DFT results

* MnBi2Te4, sheet, two layers, parallel, Te over Te: vdW-DF-cx maximum local spin moment 4.285 μB
* CoCl₂, 2D slab, two layers, turned 180°, Cl over a deeper Cl: HSE06 maximum local spin moment 2.632 μB